Simulation summary

Calculations on La2AlGe3 in Imm2, no. 44 with DFT (r2SCAN) yield a net magnetization of 0.00 Bohr magnetons per atom.

With r²SCAN+rVV10, we obtain for Sc2Al3 in Fdd2, no. 43 a net magnetization of 0.00 Bohr magnetons per atom.

With r²SCAN+rVV10, we obtain for BaSrLaBiO6 in P-1, no. 2 a net magnetization of 0.00 Bohr magnetons per atom.

With DFT (r2SCAN), we obtain for Li2Ba5W3O15 in P63mc a net magnetization of 0.00 Bohr magnetons per atom.

With DFT (r2SCAN), we obtain for BaIn4 in I4/mmm, no. 139 a net magnetization of 0.00 Bohr magnetons per atom.

With DFT (r2SCAN), we obtain for BaPdTeO6 in P312 a net magnetization of 0.00 Bohr magnetons per atom.

With r²SCAN+rVV10, we obtain for Ti3P-type Nb3Si in P4_2/n, no. 86 a net magnetization of 0.00 Bohr magnetons per atom.

Calculations on Ti2NbSi in Cmcm with DFT (r2SCAN) yield a net magnetization of 0.00 Bohr magnetons per atom.

Calculations on Ni8Rh15ZrO32 in P1, no. 1 with r²SCAN+U (remark: the magnetic order is undecided) yield a net magnetization of 0.27 Bohr magnetons per atom.

With DFT (r2SCAN), we obtain for MgMo2O4 in I-4m2, no. 119 a net magnetization of 0.00 Bohr magnetons per atom.

Calculations on Cd4ZnS5 in I-4, no. 82 with hybrid DFT (HSE06) yield a net magnetization of 0.00 Bohr magnetons per atom.

Calculations on Ba3Ir(CN)3 in P6_3/m, no. 176 with hybrid DFT (HSE06) yield a net magnetization of 0.00 Bohr magnetons per atom.

With revTPSS, we obtain for VTc in Pm-3m, no. 221 a net magnetization of 0.00 Bohr magnetons per atom.

With hybrid DFT (HSE06), we obtain for BaSnTeO6 in P312, no. 149 a net magnetization of 0.00 Bohr magnetons per atom.

Calculations on Y2MnSbO7 in Imma, no. 74 with DFT (r2SCAN) yield a net magnetization of 0.00 Bohr magnetons per atom.

Calculations on SrLaPd in Cmcm, no. 63 with r²SCAN+rVV10 yield a net magnetization of 0.00 Bohr magnetons per atom.